Calculated properties

Task: estimate the r2SCAN+rVV10 result for Sr-doped antipolar orthorhombic Pbca ZrO$_{2}$ with 3.12% Sr on the cation sites and 1.56% charge-compensating O vacancies on the O sites (epitaxially strained to the (111) plane of the polar phase at +3% biaxial strain, in its own lowest-energy orientation, single Zr$_{31}$SrO$_{63}$ SQS) (remark: not checked against measurements).
Answer: shortest lattice parameter of the pseudocubic cell 5.126 Å, second-longest pseudocubic lattice parameter 5.165 Å and longest pseudocubic lattice parameter 5.339 Å

Q: What does r2SCAN give for antipolar orthorhombic (Pbca) ZrO2 with Ti on 6.25% of the cation sites (clamped to the polar phase's (111) plane at -3% biaxial strain, in its own lowest orientation, one quasi-random Zr30Ti2O64 cell) (remark: not checked against measurements)?
A: The shortest lattice parameter of the pseudocubic cell is 4.988 Å, the second-longest pseudocubic lattice parameter is 5.025 Å and the longest pseudocubic lattice parameter is 5.204 Å.

Task: estimate the r2SCAN+rVV10 result for monoclinic (P21/c) HfO2 with Ce on 12.5% of the cation sites (clamped to the polar phase's (111) plane at 0% biaxial strain, in its own lowest orientation, one quasi-random Hf28Ce4O64 cell) (remark: not checked against measurements; the monoclinic phase is strongly distorted).
Answer: shortest lattice parameter of the pseudocubic cell 5.091 Å, second-longest pseudocubic lattice parameter 5.199 Å and longest pseudocubic lattice parameter 5.404 Å

Q: What does r2SCAN+rVV10 give for Er-doped tetragonal (P42/nmc) Hf$_{0.5}$Zr$_{0.5}$O$_{2}$ with Er on 6.25% of cation sites and compensating vacancies on 1.56% of O sites (epitaxially strained to the (001) plane of the polar phase at -2% biaxial strain, in its own lowest-energy orientation, single Hf$_{15}$Zr$_{15}$Er$_{2}$O$_{63}$ SQS) (remark: not checked against measurements)?
A: The shortest lattice parameter of the pseudocubic cell is 4.953 Å, the second-longest pseudocubic lattice parameter is 5.125 Å and the longest pseudocubic lattice parameter is 5.155 Å.

Task: estimate the PBEsol result for monoclinic (P21/c) Hf$_{0.5}$Zr$_{0.5}$O$_{2}$ with La on 12.5% and Ge on 6.25% of cation sites and compensating vacancies on 3.12% of O sites (cell and ions relaxed to zero stress, single Hf$_{13}$Zr$_{13}$La$_{4}$Ge$_{2}$O$_{62}$ SQS cell) (remark: not checked against measurements).
Answer: shortest lattice parameter of the pseudocubic cell 5.165 Å, second-longest pseudocubic lattice parameter 5.200 Å and longest pseudocubic lattice parameter 5.320 Å

Task: estimate the r2SCAN+rVV10 result for monoclinic (P21/c) HfO2 with Al on 6.25% of the cation sites and compensating vacancies on 1.56% of the O sites (clamped to the polar phase's (111) plane at +3% biaxial strain, in its own lowest orientation, one quasi-random Hf30Al2O63 cell) (remark: not checked against measurements).
Answer: shortest lattice parameter of the pseudocubic cell 4.957 Å, second-longest pseudocubic lattice parameter 5.120 Å and longest pseudocubic lattice parameter 5.278 Å

Task: estimate the r2SCAN+rVV10 result for Ga-doped tetragonal (P42/nmc) Hf$_{0.5}$Zr$_{0.5}$O$_{2}$ with Ga on 12.5% of cation sites and compensating vacancies on 3.12% of O sites (epitaxially strained to the (111) plane of the polar phase at +2% biaxial strain, in its own lowest-energy orientation, single Hf$_{14}$Zr$_{14}$Ga$_{4}$O$_{62}$ SQS) (remark: not checked against measurements; the tetragonal cell is distorted, and is tetragonal only on average).
Answer: shortest lattice parameter of the pseudocubic cell 5.083 Å, second-longest pseudocubic lattice parameter 5.089 Å and longest pseudocubic lattice parameter 5.223 Å

Q: What does r2SCAN+rVV10 give for Sc-substituted m-phase Hf$_{0.5}$Zr$_{0.5}$O$_{2}$ (P21/c) with a Sc cation fraction of 6.25% and a compensating O-vacancy fraction of 1.56% (epitaxially strained to the (111) plane of the polar phase at +1% biaxial strain, in its own lowest-energy orientation, single Hf$_{15}$Zr$_{15}$Sc$_{2}$O$_{63}$ SQS) (remark: not checked against measurements)?
A: The shortest lattice parameter of the pseudocubic cell is 4.936 Å, the second-longest pseudocubic lattice parameter is 5.088 Å and the longest pseudocubic lattice parameter is 5.289 Å.

Task: estimate the PBEsol result for N-substituted m-phase HfO$_{2}$ (P21/c) with an anion-site N fraction of 3.12% and a compensating O-vacancy fraction of 1.56% (epitaxially matched to polar-phase (111) at +2% in-plane biaxial strain, oriented to minimize its own energy, Hf$_{32}$O$_{61}$N$_{2}$ cell) (remark: not checked against measurements).
Answer: shortest lattice parameter of the pseudocubic cell 4.936 Å, second-longest pseudocubic lattice parameter 5.106 Å and longest pseudocubic lattice parameter 5.299 Å

Q: What does PBEsol give for Ca-doped antipolar orthorhombic Pbca ZrO$_{2}$ with 3.12% Ca on the cation sites and 1.56% charge-compensating O vacancies on the O sites (epitaxially strained to the (111) plane of the polar phase at -3% biaxial strain, in its own lowest-energy orientation, single Zr$_{31}$CaO$_{63}$ SQS) (remark: not checked against measurements)?
A: The shortest lattice parameter of the pseudocubic cell is 4.983 Å, the second-longest pseudocubic lattice parameter is 5.047 Å and the longest pseudocubic lattice parameter is 5.194 Å.

Task: estimate the LDA result for antipolar orthorhombic (Pbca) Hf0.25Zr0.75O2 with uncompensated vacancies on 4.69% of the O sites (stress-free, one quasi-random Zr24Hf8O61 cell) (remark: not checked against measurements).
Answer: shortest lattice parameter of the pseudocubic cell 4.979 Å, second-longest pseudocubic lattice parameter 4.988 Å and longest pseudocubic lattice parameter 5.203 Å

Q: What does LDA give for Sn-doped antipolar orthorhombic Pbca HfO$_{2}$ with 6.25% of the cation sites occupied by Sn (cell and ions relaxed to zero stress, single Hf$_{30}$Sn$_{2}$O$_{64}$ SQS cell) (remark: not checked against measurements)?
A: The shortest lattice parameter of the pseudocubic cell is 4.950 Å, the second-longest pseudocubic lattice parameter is 5.003 Å and the longest pseudocubic lattice parameter is 5.176 Å.

Q: What does r2SCAN give for Ge-doped tetragonal Hf$_{0.25}$Zr$_{0.75}$O$_{2}$ (P42/nmc) with 6.25% of the cation sites substituted (cell and ions relaxed to zero stress, single Zr$_{23}$Hf$_{7}$Ge$_{2}$O$_{64}$ SQS cell) (remark: not checked against measurements)?
A: The shortest lattice parameter of the pseudocubic cell is 5.074 Å, the second-longest pseudocubic lattice parameter is 5.075 Å and the longest pseudocubic lattice parameter is 5.232 Å.

Q: What does LDA give for Ba-substituted m-phase ZrO$_{2}$ (P21/c) with a Ba cation fraction of 6.25% and a compensating O-vacancy fraction of 3.12% (epitaxially strained to the (001) plane of the polar phase at -2% biaxial strain, in its own lowest-energy orientation, single Zr$_{30}$Ba$_{2}$O$_{62}$ SQS) (remark: not checked against measurements)?
A: The shortest lattice parameter of the pseudocubic cell is 4.911 Å, the second-longest pseudocubic lattice parameter is 5.149 Å and the longest pseudocubic lattice parameter is 5.328 Å.

Q: What does PBEsol give for t-HfO$_{2}$ (space group P42/nmc) with uncompensated vacancies on 1.56% of the O sublattice (Hf$_{32}$O$_{63}$ cell at its equilibrium lattice parameters) (remark: not checked against measurements)?
A: The shortest lattice parameter of the pseudocubic cell is 5.042 Å, the second-longest pseudocubic lattice parameter is 5.042 Å and the longest pseudocubic lattice parameter is 5.163 Å.

Task: estimate the r2SCAN result for Be-doped tetragonal (P42/nmc) Hf$_{0.5}$Zr$_{0.5}$O$_{2}$ with Be on 9.38% of cation sites and compensating vacancies on 4.69% of O sites (cell and ions relaxed to zero stress, single Zr$_{15}$Hf$_{14}$Be$_{3}$O$_{61}$ SQS cell) (remark: not checked against measurements).
Answer: shortest lattice parameter of the pseudocubic cell 5.055 Å, second-longest pseudocubic lattice parameter 5.068 Å and longest pseudocubic lattice parameter 5.176 Å

Task: estimate the HSE06 result for Cd-substituted m-phase ZrO$_{2}$ (P21/c) with a Cd cation fraction of 3.12% and a compensating O-vacancy fraction of 1.56% (cell and ions relaxed to zero stress, single Zr$_{31}$CdO$_{63}$ SQS cell) (remark: not checked against measurements).
Answer: shortest lattice parameter of the pseudocubic cell 5.158 Å, second-longest pseudocubic lattice parameter 5.201 Å and longest pseudocubic lattice parameter 5.330 Å

Q: What does PBEsol give for La-doped tetragonal (P42/nmc) HfO$_{2}$ with La on 6.25% of cation sites and compensating vacancies on 1.56% of O sites (cell and ions relaxed to zero stress, single Hf$_{30}$La$_{2}$O$_{63}$ SQS cell) (remark: not checked against measurements; the tetragonal cell is distorted, and is tetragonal only on average)?
A: The shortest lattice parameter of the pseudocubic cell is 5.108 Å, the second-longest pseudocubic lattice parameter is 5.113 Å and the longest pseudocubic lattice parameter is 5.144 Å.

Q: What does r2SCAN+rVV10 give for oxygen-deficient m-Hf$_{0.5}$Zr$_{0.5}$O$_{2}$, S.G. P21/c, 1.56% of the oxygen sublattice vacant without charge compensation (epitaxially strained to the (001) plane of the polar phase at -2% biaxial strain, in its own lowest-energy orientation, single Hf$_{16}$Zr$_{16}$O$_{63}$ SQS) (remark: not checked against measurements)?
A: The shortest lattice parameter of the pseudocubic cell is 4.939 Å, the second-longest pseudocubic lattice parameter is 5.144 Å and the longest pseudocubic lattice parameter is 5.333 Å.

Q: What does LDA give for antipolar orthorhombic (Pbca) Hf0.5Zr0.5O2 with Si on 6.25% of the cation sites (clamped to the polar phase's (111) plane at +3% biaxial strain, in its own lowest orientation, one quasi-random Hf15Zr15Si2O64 cell) (remark: not checked against measurements)?
A: The shortest lattice parameter of the pseudocubic cell is 5.039 Å, the second-longest pseudocubic lattice parameter is 5.063 Å and the longest pseudocubic lattice parameter is 5.226 Å.

Q: What does HSE06 give for monoclinic (P21/c) Hf0.5Zr0.5O2 with La on 6.25% of the cation sites, Ti on 3.12% of the cation sites and compensating vacancies on 1.56% of the O sites (stress-free, one quasi-random Zr15Hf14La2TiO63 cell) (remark: not checked against measurements)?
A: The shortest lattice parameter of the pseudocubic cell is 5.186 Å, the second-longest pseudocubic lattice parameter is 5.209 Å and the longest pseudocubic lattice parameter is 5.332 Å.

Task: estimate the PBEsol result for m-phase HfO$_{2}$ (P21/c) with a titanium content of 6.25% of all cations (epitaxially strained to the (001) plane of the polar phase at +1% biaxial strain, in its own lowest-energy orientation, single Hf$_{30}$Ti$_{2}$O$_{64}$ SQS) (remark: not checked against measurements).
Answer: shortest lattice parameter of the pseudocubic cell 5.049 Å, second-longest pseudocubic lattice parameter 5.208 Å and longest pseudocubic lattice parameter 5.271 Å

Q: What does LDA give for antipolar orthorhombic (Pbca) HfO2 with Sr on 3.12% of the cation sites and compensating vacancies on 1.56% of the O sites (clamped to the polar phase's (001) plane at -2% biaxial strain, in its own lowest orientation, one quasi-random Hf31SrO63 cell) (remark: not checked against measurements)?
A: The shortest lattice parameter of the pseudocubic cell is 4.882 Å, the second-longest pseudocubic lattice parameter is 5.089 Å and the longest pseudocubic lattice parameter is 5.198 Å.

Q: What does LDA give for antipolar orthorhombic (Pbca) Hf0.5Zr0.5O2 with Sm on 12.5% of the cation sites and compensating vacancies on 3.12% of the O sites (stress-free, one quasi-random Hf14Zr14Sm4O62 cell) (remark: not checked against measurements)?
A: The shortest lattice parameter of the pseudocubic cell is 5.049 Å, the second-longest pseudocubic lattice parameter is 5.095 Å and the longest pseudocubic lattice parameter is 5.189 Å.

Task: estimate the PBEsol result for monoclinic (P21/c) HfO2 with La on 6.25% of the cation sites, Al on 6.25% of the cation sites and compensating vacancies on 3.12% of the O sites (stress-free, one quasi-random Hf28La2Al2O62 cell) (remark: not checked against measurements).
Answer: shortest lattice parameter of the pseudocubic cell 5.104 Å, second-longest pseudocubic lattice parameter 5.177 Å and longest pseudocubic lattice parameter 5.277 Å

Task: estimate the PBEsol result for Sr-doped tetragonal (P42/nmc) ZrO$_{2}$ with Sr on 9.38% of cation sites and compensating vacancies on 4.69% of O sites (cell and ions relaxed to zero stress, single Zr$_{29}$Sr$_{3}$O$_{61}$ SQS cell) (remark: not checked against measurements; the tetragonal cell is distorted, and is tetragonal only on average; nearer to cubic than to tetragonal).
Answer: shortest lattice parameter of the pseudocubic cell 5.127 Å, second-longest pseudocubic lattice parameter 5.143 Å and longest pseudocubic lattice parameter 5.152 Å

Task: estimate the r2SCAN result for Ce-doped tetragonal ZrO$_{2}$ (P42/nmc) with 18.8% of the cation sites substituted (cell and ions relaxed to zero stress, single Zr$_{26}$Ce$_{6}$O$_{64}$ SQS cell).
Answer: shortest lattice parameter of the pseudocubic cell 5.161 Å, second-longest pseudocubic lattice parameter 5.163 Å and longest pseudocubic lattice parameter 5.274 Å

Task: estimate the PBEsol result for ZrO$_{2}$ with the monoclinic P21/c crystal structure (epitaxially strained to the (101) plane of the polar phase at +3% biaxial strain, in its own lowest-energy orientation) (remark: not checked against measurements).
Answer: shortest lattice parameter of the pseudocubic cell 5.017 Å, second-longest pseudocubic lattice parameter 5.140 Å and longest pseudocubic lattice parameter 5.202 Å

Task: estimate the HSE06 result for m-phase HfO$_{2}$ (P21/c) with a cerium content of 3.12% of all cations (cell and ions relaxed to zero stress, single Hf$_{31}$CeO$_{64}$ SQS cell) (remark: not checked against measurements).
Answer: shortest lattice parameter of the pseudocubic cell 5.142 Å, second-longest pseudocubic lattice parameter 5.183 Å and longest pseudocubic lattice parameter 5.316 Å

Task: estimate the r2SCAN result for HfO$_{2}$ with the monoclinic P21/c structure and dual cation substitution by La (6.25%) and W (3.12%) (cell and ions relaxed to zero stress, single Hf$_{29}$La$_{2}$WO$_{64}$ SQS cell) (remark: not checked against measurements).
Answer: shortest lattice parameter of the pseudocubic cell 5.155 Å, second-longest pseudocubic lattice parameter 5.208 Å and longest pseudocubic lattice parameter 5.340 Å

Task: estimate the LDA result for t-ZrO$_{2}$ (space group P42/nmc) with uncompensated vacancies on 6.25% of the O sublattice (Zr$_{32}$O$_{60}$ cell at its equilibrium lattice parameters) (remark: not checked against measurements).
Answer: shortest lattice parameter of the pseudocubic cell 5.020 Å, second-longest pseudocubic lattice parameter 5.020 Å and longest pseudocubic lattice parameter 5.092 Å

Q: What does r2SCAN give for Y-doped antipolar orthorhombic Pbca ZrO$_{2}$ with 6.25% Y on the cation sites and 1.56% charge-compensating O vacancies on the O sites (epitaxially strained to the (001) plane of the polar phase at 0% biaxial strain, in its own lowest-energy orientation, single Zr$_{30}$Y$_{2}$O$_{63}$ SQS) (remark: not checked against measurements)?
A: The shortest lattice parameter of the pseudocubic cell is 5.070 Å, the second-longest pseudocubic lattice parameter is 5.088 Å and the longest pseudocubic lattice parameter is 5.296 Å.